Computed values

BEEF-vdW gives V_Ru[0] in CoGeRuTi (F-43m, cubic) (32 atoms per supercell, pure elements as reference) (remark: doubtful: it includes the strain energy of another functional's geometry) a formation energy of 0.56 eV.
PBEsol predicts that FrLuS2 (R-3m) has a volume of 27.4 Å³ per atom.
r2SCAN gives P substituting for N in TiMoN2 (P-3m1) (1 in 18) a lattice constant a of 2.892 Å, a lattice constant c of 5.594 Å, a mean distance from the doped site to its 6 nearest neighbours of 2.302 Å and a change in volume per atom of 2.999 %.
r2SCAN gives Mn_Fe in FeH2O5P (C2/c, monoclinic) (1 out of 4) (remark: not the ground state; doubtful: the cell isn't fully relaxed) a substitution energy of -1.36 eV.
r2SCAN+SOC gives a (111) slab of BRh6Sc2 (Fm-3m, cubic) (t_film = 18.3 Å) a density of states within about 0.2 eV of the Fermi level of 0.767 states/eV per atom.
r2SCAN gives V_Y[0] (14-fold site) in Al3AuY4 (P4/mmm, tetragonal) (32 atoms per supercell, pure elements as reference) a formation energy of 1.61 eV.
r2SCAN predicts that In_P[0] (site 1 of 3) in Al2As3In4P3 (P3m1, trigonal) (cell size N_atoms = 48) (remark: doubtful) has a net spin moment of the cell of 0.222 μB and a largest spin moment on one atom of 0.032 μB.
HISS gives a (100) slab of CdC4N2H4Cl2 (C2/m, monoclinic) (t_film = 11.5 Å) an ionization energy of 7.79 eV.
optPBE-vdW predicts that Pb substituting for In (6-fold site) in NiIn3 (P42/mnm) (1 in 24) has a density of states within about 0.4 eV of the Fermi level of 0.500 states/eV per atom.
PBEsol predicts that a (11-20) slab of BaCuIrNi (R3m, rhombohedral) (t_film = 4.2 Å) has a surface energy of 1.45 J/m².
MACE-MPA-0 (machine-learned potential) gives V substituting for Ti (site 2 of 3) in Ti10Ge7 (P-31m) (1 in 20) a substitution energy of 0.43 eV.
r2SCAN gives Ga_Si (site 6 of 9) in CSi9Sn2 (P3m1, trigonal) (1 out of 27) a substitution energy of -0.02 eV.
PBEsol gives a (110) slab of CrMn2Si (P4/mmm, tetragonal) (t_film = 3.9 Å) (remark: doubtful) a magnetic moment of 0.57 μB per atom.
r2SCAN+D3(BJ) predicts that Mg3V2O8 (Cmce) has a formation energy of -2.86 eV per atom.
r2SCAN gives a (010) slab of HfN5NbZr3 (Imm2, orthorhombic) (t_film = 6.8 Å) a mean distance to the nearest neighbour of 2.191 Å, a distance between the film's outermost nuclei of 4.749 Å and a shortest distance between two atoms of 2.030 Å.
rev-vdW-DF2 gives Pb_Au in AuBiCa (Cmc2_1, orthorhombic) (1 out of 8) a density of states within about 0.4 eV of the Fermi level of 0.337 states/eV per atom.
mBEEF gives Pb_In (site 2 of 2) in GaIn2P3 (P2_1, monoclinic) (1 out of 8) (remark: doubtful: it includes the strain energy of another functional's geometry) a substitution energy of 1.63 eV.
r2SCAN predicts that a (11-20) slab of BInP2 (R3m, rhombohedral) (t_film = 7.3 Å) has an electron affinity of 4.21 eV.
LDA gives a neutral Sn vacancy (site 2 of 2) in MgSnSb (P1) (24-atom cell, from the pure elements) (remark: doubtful: it includes the strain energy of another functional's geometry) a formation energy of 1.67 eV.
HSE06+D3(BJ) gives V_Se[0] (site 2 of 4) in Hf3S2Se6Zr (Cm, monoclinic) (cell size N_atoms = 36) a calculated widest gap near the Fermi level of 1.426 eV and a calculated gap between filled and empty levels of 0.000 eV.
vdW-DF-cx+SOC gives a (100) slab of Fe2SnU2 (P4/mbm, tetragonal) (t_film = 3.6 Å) a work function of 3.28 eV.
PBEsol gives Ba_K in H6KRuY (F-43m, cubic) (1 out of 8) (remark: doubtful: the moment doesn't fit the electron count, so bands are partly filled on this k-mesh) a net spin moment of the cell of 0.777 μB and a largest spin moment on one atom of 0.034 μB.
HSE06 predicts that a (001) film of Pd3AuSn (about 9 Å thick (on the ordered crystal's own axes), with Sb for the outermost Sn) has a density of states within about 0.2 eV of the Fermi level of 0.342 states/eV per atom.
r2SCAN gives Cl substituting for S in Sc6Te3SeS2 (C2/m) (16.7% Cl) a lattice constant a of 6.823 Å, a lattice constant b of 11.82 Å, a lattice constant c of 6.926 Å, a mean distance from the doped site to its 6 nearest neighbours of 2.826 Å and a change in volume per atom of 0.963 %.
BLYP gives Co2NiTi6W3 (Cmmm, orthorhombic) (remark: doubtful: it includes the strain energy of another functional's geometry) a formation energy of -0.22 eV per atom.
BEEF-vdW predicts that a neutral Ru vacancy in RuCo2CuAl4 (P4/mmm) (32-atom cell, from the pure elements) has a formation energy of 1.87 eV.
AM05 gives Al_Ni in CoHfNiSi3 (R3m, rhombohedral) (1 out of 4) a density of states within about 0.4 eV of the Fermi level of 0.437 states/eV per atom.
PBEsol predicts that Ir7NiGe4 (C2/m) has a calculated band gap of 0.00 eV.
PBEsol gives the (100) surface of SrMoNiP2 (I-4m2) (7.8 Å film) a surface energy of 1.47 J/m².
r2SCAN gives AgCa2In8 (P4/mmm, tetragonal) a density of states within about 0.4 eV of the Fermi level of 0.412 states/eV per atom.
rSCAN gives AlBIr3Y (P6_3/mmc, hexagonal) (remark: doubtful: it includes the strain energy of another functional's geometry) a formation energy of -0.66 eV per atom.
N12 gives a (11-20) slab of AlAsSZn (R3m, rhombohedral) (t_film = 5.9 Å) (remark: doubtful: it includes the strain energy of another functional's geometry) a surface energy of 0.56 J/m².